We ran CHGNet 0.3.0 (machine-learned potential) on VAlO3 in R-3 and found that its lowest optical phonon at the zone centre (negative if imaginary) is 174.5 cm⁻¹. We ran DFT-r2SCAN on Mg3Sn2Te5 in C2/m and found that its lowest optical phonon at the zone centre (negative if imaginary) is 49.78 cm⁻¹. We ran r2SCAN+D3(BJ)-ATM on CsYS2O8 in P-3m1 (on the lattice of CsScS2O8) and found that its lowest optical phonon at the zone centre (negative if imaginary) is -120.7 cm⁻¹, its mean electronic relative permittivity is 2.427, its long-wavelength refractive index (mean over directions) is 1.558 and its birefringence (extraordinary less ordinary index) is 0.004. We ran rVV10 on Cl3Si in R-3 (P = 8 GPa) and found that its lowest optical phonon at the zone centre (negative if imaginary) is 66.47 cm⁻¹.